amorphous SiO2/amorphous InGaZnO4 heterostructure, O vacancy with added H and F (charge +2; 0.3 Å into the amorphous InGaZnO4 from the interface; nearest its centre are F at 1.0 Å, Si at 1.4 Å and O at 1.6 Å) in a stack by PBEsol on HSE06 geometries (remark: atoms' shifts narrowly missed their lab check; one small model of the interface; includes a wider rearrangement of the stack) → initial-state Si 2p binding-energy shift caused by the defect (one atom 3.8 Å from the defect's centre) 0.52 eV, initial-state O 1s binding-energy shift caused by the defect (one atom 3.8 Å from the defect's centre) 0.71 eV, initial-state O 1s binding-energy shift caused by the defect (one atom 4.1 Å from the defect's centre) 0.42 eV, initial-state O 1s binding-energy shift caused by the defect (one atom 4.5 Å from the defect's centre) 0.59 eV, initial-state In 3d binding-energy shift caused by the defect (one atom 4.6 Å from the defect's centre) 0.51 eV
Si3N4 film on the Si(001) substrate, interstitial H (charge -1; 4.6 Å into the amorphous Si3N4 from the interface; nearest its centre are H at 0.0 Å, Si at 1.4 Å and N at 2.2 Å) in a stack by PBEsol on HSE06 geometries (remark: atoms' shifts narrowly missed their lab check; one small model of the interface) → initial-state Si 2p binding-energy shift caused by the defect (one atom 2.6 Å from the defect's centre) -0.26 eV, initial-state Si 2p binding-energy shift caused by the defect (one atom 2.7 Å from the defect's centre) -0.21 eV, initial-state Si 2p binding-energy shift caused by the defect (one atom 2.8 Å from the defect's centre) -0.24 eV, initial-state Si 2p binding-energy shift caused by the defect (one atom 2.9 Å from the defect's centre) -0.15 eV, initial-state Si 2p binding-energy shift caused by the defect (one atom 3.0 Å from the defect's centre) -0.17 eV, initial-state N 1s binding-energy shift caused by the defect (one atom 3.1 Å from the defect's centre) -0.22 eV